{"compound": "MgCdHg2Te4", "space_group": "P-42m", "system": "Cd-site Al (AlCd), 1 in 4", "method": "r2SCAN", "remark": "doubtful", "substitution energy [eV]": 0.79}
{"compound": "LaTaSi3", "space_group": "P63/mmc", "method": "HSEsol+SOC", "computed band gap [eV]": 0.00}
{"compound": "Cs2As2P", "space_group": "Fmmm", "method": "HSE06", "volume [Å³/atom]": 39.8}
{"compound": "BaPdO3", "space_group": "P63mc", "method": "vdW-DF-cx", "electron effective mass [m_e]": 1.57}
{"compound": "HfNi6Sb", "space_group": "P4/mmm", "system": "neutral Ni vacancy (next to 8 Ni and 4 Sb), 32-atom cell", "method": "r2SCAN", "mean outward shift of the defect site's first shell of neighbours [Å]": -0.001, "largest shift of a host atom [Å]": 0.057}
{"compound": "Mg4IrZn", "space_group": "I4/m", "system": "Ir-site Au (AuIr), 1 in 10", "method": "mBEEF", "density of states within about 0.4 eV of the Fermi level [states/eV per atom]": 0.407}
{"compound": "Hf3TiS4Se4", "space_group": "Pm", "method": "r2SCAN+rVV10", "hole mass (harmonic mean over directions) [m_e]": 0.283}
{"compound": "NbW", "system": "(111) film, about 7 Å thick", "method": "LDA", "work function [eV]": 3.73}